According to vdW-DF-cx, rhombohedral SnGe$_4$Te$_4$S in R3m has an enthalpy of formation of -0.17 eV per atom.
According to r²SCAN, Zr7Ta8GaC16 in P-1 has an enthalpy of formation of -0.74 eV per atom.
At the HSEsol level, monoclinic Cs$_{10}$As$_2$S$_8$BrCl$_3$ in Cm shows an enthalpy of formation of -1.32 eV per atom.
According to r2SCAN+rVV10, monoclinic Rb$_2$Te$_5$ in C2/m has an enthalpy of formation of -0.64 eV per atom.
According to r²SCAN, rhombohedral Ti$_3$WC$_4$ in R$\bar{3}$m has an enthalpy of formation of -0.75 eV per atom.
According to r2SCAN+rVV10, cubic Ti$_3$Hg$_3$O in Fd$\bar{3}$m has an enthalpy of formation of -0.69 eV per atom.
According to r²SCAN, orthorhombic V$_8$C$_6$Br in Immm (spin-paired calculation) has an enthalpy of formation of -0.29 eV per atom.
According to r²SCAN, marcasite FeS$_2$ has an enthalpy of formation of -0.52 eV per atom. Experiment gives it a formation enthalpy of -40.5 kcal/mol (marcasite, 298 K).
At the r²SCAN level, orthorhombic LaAgSi$_2$ in Cmcm shows an enthalpy of formation of -0.47 eV per atom.
At the r2SCAN+rVV10 level, tetragonal Cu$_2$BeSiS$_4$ in I$\bar{4}$ shows an enthalpy of formation of -0.74 eV per atom.
According to r2SCAN+rVV10, rhombohedral MgSn$_2$As$_2$ in R$\bar{3}$m has an enthalpy of formation of -0.28 eV per atom.
At the r2SCAN+rVV10 level, NiIn3 in P42/mnm shows an enthalpy of formation of -0.10 eV per atom.
At the r²SCAN level, triclinic RbSbSe$_2$ in P$\bar{1}$ shows an enthalpy of formation of -0.82 eV per atom.
At the r²SCAN level, Mg5CdS6 in P31m shows an enthalpy of formation of -1.51 eV per atom.
At the r²SCAN level, orthorhombic ZnAlON in Pca2$_1$ shows an enthalpy of formation of -1.69 eV per atom.
At the r²SCAN level, rhombohedral K$_4$Ge$_2$Si$_3$O$_{12}$ in R$\bar{3}$c shows an enthalpy of formation of -2.31 eV per atom.